{"compound": "diamond cubic silicon", "system": "substitutional Fe dopant (FeSi), charge 0, spin 2, about Cs symmetry, nucleus: Si with 3 Si at 2.34 to 2.35 Å and 1 Fe at 2.39 Å, 2.39 Å from the atom with the most spin", "method": "DD-PBE0 on HSE06 geometries", "Voronoi atomic spin population ρ [electrons]": 0.137}
{"compound": "4H-silicon carbide", "system": "C on the Si site next to a Si vacancy (CSi–VSi), 4H polytype, charge -1, spin 3/2, on the hexagonal site of Si and the quasi-cubic site of Si, about Cs symmetry, nucleus: C with 4 C at 1.57 to 1.69 Å, part of the defect, 1.57 Å from the atom with the most spin", "method": "r²SCAN on HSE06 geometries", "Voronoi atomic spin population ρ [electrons]": -0.015}
{"compound": "monoclinic hafnium oxide", "space_group": "P2_1/c, no. 14", "system": "Zr-on-Hf substitution (ZrHf), charge -1, spin 1/2, about C1 symmetry, nucleus: Zr with 7 O at 2.11 to 2.30 Å, part of the defect and with the most spin", "method": "PBEsol on HSE06 geometries", "Voronoi atomic spin population ρ [electrons]": 0.316}